Simulation summary

Ac2SnI2 (R-3m) was studied in r2SCAN+rVV10 shifted to the HSE06 gap, where its static index of refraction (electronic only) equals 3.23, its high-frequency relative permittivity equals 10.5, its index of refraction n for 589 nm light equals 2.95, its long-wavelength birefringence equals 0.709, its Δn(589 nm) equals 0.650 and its direct optical absorption onset E_onset at 1 μm⁻¹ equals 0.85 eV. MgSn(SO4)3 (R3c) was studied in r2SCAN shifted to the HSE06 gap, where its static index of refraction (electronic only) equals 1.57, its high-frequency relative permittivity equals 2.46, its index of refraction n for 589 nm light equals 1.58, its long-wavelength birefringence equals 0.003, its Δn(589 nm) equals 0.005 and its Abbe number (ν_d) equals 63.